lanthanum-doped Al$_{0.67}$Sc$_{0.33}$N, hexagonal BN-like polymorph with planarity enforced, 8.33% cation-site doping, in-plane lattice fixed to that of wurtzite (0001) at +1% biaxial strain, one Al$_{28}$Sc$_{16}$La$_{4}$N$_{48}$ special quasirandom structure / r²SCAN+rVV10 / effective coordination number of Al: 3.6 / mean bond length of Al: 1.885 Å / effective coordination number of Sc: 4.2 / mean bond length of Sc: 2.066 Å / effective coordination number of La: 4.4 / mean bond length of La: 2.296 Å
sinoite (Si$_{2}$N$_{2}$O), Co substituting for Si, most stable geometry for each charge state / DD-r²SCAN (remark: not checked against measurements) / transition level above valence band (0/-1): 1.87 eV / pressure coefficient of the transition level's height above the valence band (0/-1): 26 meV/GPa / pressure coefficient of the transition level's depth below the conduction band (0/-1): 38 meV/GPa
otherwise hydrogen-covered silicon (001)-(2×1) surface, reaction SiCl3* + H* → SiCl2* + HCl(g) (elimination from an adsorbed fragment; the group's Cl leaves with the other site's H, and its Si atom bonds to that site) at the two atoms of one dimer (Si-SiCl3 and Si-H), cell cross-section 2.36 nm² parallel to the surface / RPBE//r²SCAN+rVV10 (remark: not checked against measurements) / activation barrier: 2.68 eV / reverse barrier (from the adsorbed products): 0.74 eV
SiH$_{4}$/TiN(100), clean surface, not dissociated, surface concentration 0.86E14 cm-2 / r²SCAN+rVV10 / shortest bond from adsorbate H to surface Ti: 1.95 Å / shortest bond from adsorbate Si to surface N: 1.75 Å / largest change in Si-H bond length on adsorption: 0.178 Å
bare W(110), reaction HfCl4 → HfCl3* + Cl* at a full inhibitor layer of dichlorodimethylsilane (bound by SiMe2Cl2 → SiC2H6* + 2 Cl*; 2.0 per nm²), less one molecule per cell,, 1.48 nm² cell / r²SCAN+rVV10 (remark: not checked against measurements; from a constrained structure, not a true saddle; the inhibitors move aside, over an unknown barrier) / transition-state energy (relative to the separated reactants): -2.76 eV / activation barrier (from the adsorbed state): 0.17 eV / shift of the transition-state energy by the inhibitor (inhibited less uninhibited surface, each at its best site): 0.26 eV
4H-SiC, N substituting for C neighboring an interstitial F atom, most stable geometry for each charge state / r2SCAN meta-GGA (remark: not checked against measurements) / lowest principal value of the elastic dipole (positive if it expands the crystal) (charge 0): 7.7 eV / middle principal value of the elastic dipole (positive if it expands the crystal) (charge 0): 8.7 eV / highest principal value of the elastic dipole (positive if it expands the crystal) (charge 0): 9.3 eV
gas-phase abstraction Ru(chd)(CO)3 + H → Ru(cyclo[CH2CHCHCHCHCH])(CO)3 + H2, chd: 1,3-cyclohexadiene / PW6B95-D3(BJ)//ωB97X-D3(BJ) (remark: the same calculation in ωB97M-V missed its lab check on activation energies) / activation enthalpy at 298 K (from separated reactants, doublet path): 3.6 kJ/mol
adsorbed TiBr$_{4}$ on the Si$_{0.5}$Ge$_{0.5}$(100)-2×1 surface with singly H-terminated dimers (one H per dimer atom), not dissociated, surface concentration 0.82E14 cm-2 / r²SCAN+rVV10 (remark: one random arrangement of the alloy) / deformation energy of the surface: 0.01 eV / deformation energy of the adsorbate: 0.01 eV / interaction energy of the deformed adsorbate and surface: -0.44 eV / nonlocal dispersion term of the adsorption energy: -0.33 eV / zero-point energy change on adsorption: 0.01 eV / highest harmonic wavenumber of the adsorbate: 392 cm-1
freestanding (0001)-oriented film of wurtzite ZnO (P63mc, 6 cation layers thick), 2 H⁺ on the negative surface balanced by as many NH$_{2}$⁻ on the positive surface, adsorbed in a 36 Å² (2×2) cell / r²SCAN+rVV10 (remark: not checked against measurements) / surface energy (mean of both faces, relative to the crystal and free NH3 at 0 K): 0.77 J/m2 / energy relative to the bulk wurtzite (P63mc) phase and free NH3 at 0 K: 143.8 meV per cation
MoH$_{2}$ on tetragonal MoSi$_{2}$(112) with Si termination / rev-vdW-DF2 / shortest bond from adsorbate Mo to surface Si: 2.40 Å / shortest bond from adsorbate Mo to surface Mo: 3.22 Å / shortest bond from adsorbate H to surface Si: 1.72 Å / longest Mo-H bond length within the adsorbate: 1.93 Å
monoclinic ZrO$_{2}$ [P2$_{1}$/c], N substituting for O neighboring an O vacancy defect, charge 0, spin 1/2, on the O site with 4 Zr at a mean 2.21 Å and the O site with 3 Zr at a mean 2.09 Å, about C1 symmetry, nucleus: Zr with 7 O at 2.06 to 2.28 Å, 3.39 Å from the atom with the most spin / PBEsol on HSE06 geometries / net spin on the atom (in its Voronoi cell): 0.008 electrons
polar orthorhombic (Pca21) HfO$_{2}$, -1% biaxially strained (111) film, homogeneous polarization reversal by polar/spacer layer interchange / DFT-LDA (remark: not checked against measurements) / spontaneous polarization (half the charge switched along c): 58.8 μC/cm²
CH$_{3}$C(CH$_{2}$)C(C)CH$_{2}$* → CH$_{2}$C(C)C(CH$_{2}$)CH$_{2}$* + H* on Ru(10-15) / r²SCAN+rVV10//rev-vdW-DF2 (remark: the same calculation in rev-vdW-DF2 missed its lab check) / activation barrier from the adsorbed reactant: 0.72 eV
the hcp Ru(0001) / 7.3 O atoms per nm² / CsCl-type NiAl(110) junction, listed from the bottom up, matched at 13:7 surface cells, strained by up to 1.1%, close-packed rows parallel / r2SCAN meta-GGA (remark: an idealized interface; a lower structure may exist) / net Bader charge per area of the O: -12.6 e/nm²
first transition state in the aqueous oxidation of the In-P bond of In(OH)2(H2O)-PH2 (a cluster model of InP) by H2O2 with H3O⁺, 3 further explicit waters, etchant at 1 mol/L, its parts already together, multistep oxidation; at this point: P-O forms, O-O breaks and 2 H transfers / B3LYP-D4/C-PCM / In-P distance (bond to the leaving group): 2.504 Å / magnitude of the imaginary frequency: 553 cm-1
rock-salt ZrC, r2SCAN-relaxed structure / r²SCAN + Boltzmann transport with a constant mean free path (remark: not checked against measurements) / transverse orbital magnetoresistance Δρ/ρ (averaged over three axes, with field times mean free path at 100 T nm): 1.8 % / transverse orbital magnetoresistance Δρ/ρ (averaged over three axes, with field times mean free path at 1000 T nm): 70 % / longitudinal orbital magnetoresistance Δρ/ρ (averaged over three axes, with field times mean free path at 100 T nm): 0.18 % / longitudinal orbital magnetoresistance Δρ/ρ (averaged over three axes, with field times mean free path at 1000 T nm): 3.1 %